When Y3Zn4Sn2 (C2/m, #12) is calculated with r²SCAN, the colour CIELAB (L*) is 75, the colour CIELAB (a*) is 2, the colour CIELAB (b*) is 3 and the colour CIELAB (C*) is 4. When η-Mo4Ni2C is calculated with r²SCAN (remark: metallic, and in good metals electrons carry most of the heat), the electronic thermal conductivity by Wiedemann Franz at 300 K is 14 W/(m K), the bulk over shear modulus is 2.17, the longitudinal sound speed is 6.97 km/s, the transverse sound speed is 3.72 km/s, the mean sound speed is 4.16 km/s, the Debye temperature is 531 K and the minimum lattice thermal conductivity is 1.5 W/(m K). We ran r²SCAN on SrCaZnGa (Amm2) and found that its shear modulus is 16.7 GPa, its Young's modulus is 42.5 GPa, its Poisson ratio is 0.27, its density is 3.84 g/cm³, its hydrostatic bulk modulus is 29.6 GPa and its universal anisotropy index is 1.8. When GdSbO4 (P21/c) is calculated with r²SCAN, the mean field temperature is 4.1 K, the Curie Weiss temperature is -6.0 K, the magnon bandwidth is 0.35 meV and the fastest magnon speed is 0.039 km/s. When Y3Au2Al7 (Cmmm) is calculated with r²SCAN, the states at the Fermi level is 0.44 per eV per atom. When YV6Ge6 (Immm, #71) is calculated with r²SCAN, the resistivity times mean free path along worst axis is 40.0 ×10⁻¹⁶ Ω m². We ran r²SCAN on Sc4Zr2S9 (P-3c1, #165) and found that its nearest neighbours (Sc–S) is 2.55 Å and its nearest neighbours (Zr–S) is 2.59 Å. We ran r²SCAN on monoclinic Sr2CdWO6 and found that its electron density of states mass is 2.1 m_e, its effective density of conduction states at 300 K is 7.6e+19 per cm³, its distance to the next conduction band is 0.04 eV, its hole mass is 2.8 m_e, its hole density of states mass is 5.0 m_e and its effective density of valence states at 300 K is 2.8e+20 per cm³.